Task: estimate the DFT (r2SCAN) result for a neutral germanium-on-selenium antisite defect (3-fold site) in Cr4GeSe8 in F-43m (26-atom cell, from the pure elements) (remark: doubtful: the cell isn't fully relaxed).
Answer: defect formation energy 3.27 eV

Task: estimate the DFT-PBEsol result for a (101)-oriented surface of Zr5Ga3 in I4/mcm (7.2 Å film).
Answer: work function 3.76 eV

Task: estimate the DFT (LDA) result for VSn2S4Se2 in C2/m (remark: doubtful: it includes the strain energy of another functional's geometry).
Answer: energy of formation -0.57 eV/atom

Q: What does DFT (r2SCAN) give for a neutral lanthanum vacancy in LaAsS in Pnma (48-atom cell, from the pure elements)?
A: The defect formation energy is 8.04 eV.